compound	system	method	remark	result
wurtzite CoO(0001) with 5.7 bridging OH per nm² (a model of cobalt's native oxide)	reaction Ru(tmm)(CO)3 → C7H5O3Ru* + H* (by C-H scission, and then H2O leaves to the gas; Ru(tmm)(CO)3 = tricarbonyl(trimethylenemethane)ruthenium) at a full inhibitor layer of aniline (bound by aniline + OH* → C6H6N* + H2O; 3.6 per nm²), less one molecule per cell,, 1.40 nm² cell, gas at 10 Pa	transition-state theory on rev-vdW-DF2//r²SCAN+rVV10	not checked against measurements; an unconfirmed saddle; this method nearly closes the oxide's gap; with estimated vibrations	activation energy for reaction out of the adsorbed state from the Arrhenius equation at 250 °C 1.06 eV; log10 k_fwd (k_fwd in s⁻¹, adsorbed reactant) at 250 °C 1.7; log10 of the probability of reaction per gas-surface collision at 250 °C -11.6
amorphous MoO3 with 4.1 OH per nm² (a model of molybdenum's native oxide)	reaction Ru(tmm)(CO)3 → Ru(tmm)(CO)2* + CO (Ru(tmm)(CO)3 = tricarbonyl(trimethylenemethane)ruthenium) at a full inhibitor layer of aniline (bound by aniline + OH* → C6H6N* + H2O; 2.7 per nm²), 1.46 nm² cell, gas at 10 Pa	transition-state theory on r²SCAN+rVV10	not checked against measurements; from a constrained structure, not a true saddle; one patch of a glass that a learned potential made; with estimated vibrations	activation energy for reaction out of the adsorbed state from the Arrhenius equation at 250 °C 1.84 eV; log10 A (s⁻¹), reaction from the adsorbed state, 250 °C 14.0; log10 k_fwd (k_fwd in s⁻¹, adsorbed reactant) at 250 °C -3.7; log kb (base 10, backward reaction, s⁻¹) at 250 °C 7.6; log10 of the probability of reaction per gas-surface collision at 250 °C -14.8
(NH2 + H)/Si(100)-(2×1) (1 NH2 and 1 H per dimer, all NH2 on the same side of the row)	reaction Si-H* + RuO4 → Si-(RuO4·H)*, cell footprint 1.18 nm², gas pressure set to 10 Pa	transition-state theory on r²SCAN+rVV10	this method missed its lab check on sticking probabilities; a lower path may exist; a lower, reacted state exists; an electron probably moves on adsorption	activation energy for reaction out of the adsorbed state from the Arrhenius equation at 250 °C 0.11 eV; log10 A (s⁻¹), reaction from the adsorbed state, 250 °C 12.0; log10 k_fwd (k_fwd in s⁻¹, adsorbed reactant) at 250 °C 11.0
amorphous SiO2 with 4.1 OH per nm², carrying the product of O-H* + Ru(acac)2(CO)2 → O-Ru(acac)(CO)2* + Hacac	reaction Ru(acac)(CO)2* + H2 → RuH(CO)2* + Hacac, cell footprint 1.45 nm², gas pressure set to 10 Pa	transition-state theory on optB88-vdW//r²SCAN+rVV10	not checked against measurements; one patch of a glass that a learned potential made; the precursor's own reaction is doubtful; the slab has a lower form	activation energy for reaction out of the adsorbed state from the Arrhenius equation at 250 °C 0.80 eV; log10 k_fwd (k_fwd in s⁻¹, adsorbed reactant) at 250 °C 4.5; log kb (base 10, backward reaction, s⁻¹) at 250 °C 4.0; Arrhenius activation energy of the gaseous product's desorption step, 250 °C 1.64 eV; lg(k_des/s⁻¹) for gaseous product desorption, T = 250 °C 2.5; log10 of the probability of reaction per gas-surface collision at 250 °C -7.3
H-terminated Ge(100)-(2×1), one H per surface dimer atom	reaction aniline → NHPh* + H* (by N-H scission), cell footprint 1.28 nm², gas pressure set to 10 Pa	transition-state theory on r²SCAN+rVV10	this method missed its lab check on sticking probabilities	activation energy for reaction out of the adsorbed state from the Arrhenius equation at 250 °C 1.09 eV; log10 A (s⁻¹), reaction from the adsorbed state, 250 °C 11.4; log10 k_fwd (k_fwd in s⁻¹, adsorbed reactant) at 250 °C 0.9; log kb (base 10, backward reaction, s⁻¹) at 250 °C 5.4; log10 of the site-normalized forward reaction rate in s⁻¹ at 250 °C, treating the reaction as irreversible -8.1
amorphous Si3N4 with 4.3 NH2 and 4.3 NH per nm², carrying the product of N-H* + MoO2(acac)2 → N-MoO2(acac)* + Hacac	reaction MoO2(acac)* + H2 → MoHO2* + Hacac, cell footprint 2.33 nm², gas pressure set to 10 Pa	transition-state theory on ωB97M-V//r²SCAN+rVV10	not checked against measurements; its edge-sharing tetrahedra may be unusually reactive; one patch of a glass that a learned potential made; the precursor's own reaction is doubtful; the reference surface relaxed to a lower form; the slab has a lower form	activation energy for reaction out of the adsorbed state from the Arrhenius equation at 250 °C 1.56 eV; log10 k_fwd (k_fwd in s⁻¹, adsorbed reactant) at 250 °C -4.9; log kb (base 10, backward reaction, s⁻¹) at 250 °C 7.6; log10 of the probability of reaction per gas-surface collision at 250 °C -17.4
pristine Ir(111)	reaction [C4H9S]* + HfCl4 → Cl* + [C4H9S]HfCl3 at a full inhibitor layer of butanethiol (bound by BuSH → C4H9S* + ½ H2; 5.7 per nm²), cell footprint 1.59 nm², gas pressure set to 10 Pa	transition-state theory on rev-vdW-DF2//r²SCAN+rVV10	not checked against measurements; from a constrained structure, not a true saddle; the top may be a constrained point on the way into the layer; with estimated vibrations	activation energy for reaction out of the adsorbed state from the Arrhenius equation at 250 °C 3.02 eV; log10 k_fwd (k_fwd in s⁻¹, adsorbed reactant) at 250 °C -16.4; log kb (base 10, backward reaction, s⁻¹) at 250 °C -4.9; log10 of the probability of reaction per gas-surface collision at 250 °C -31.8
bare TiN(100)	reaction [C4H9S]* + RuCpEt(CO)2 → [C4H9S]Ru(C5H5)Et(CO)* + CO (RuCpEt(CO)2 = dicarbonyl(cyclopentadienyl)(ethyl)ruthenium) at a full inhibitor layer of butanethiol (bound by BuSH → C4H9S* + ½ H2; 5.6 per nm²), 1.78 nm² cell, gas at 10 Pa	transition-state theory on r²SCAN+rVV10	not checked against measurements; from a constrained structure, not a true saddle; its electronic state is in doubt; the reference layer relaxed to a lower form; with estimated vibrations	activation energy for reaction out of the adsorbed state from the Arrhenius equation at 250 °C 5.20 eV; log10 A (s⁻¹), reaction from the adsorbed state, 250 °C 12.0; log10 k_fwd (k_fwd in s⁻¹, adsorbed reactant) at 250 °C -38.1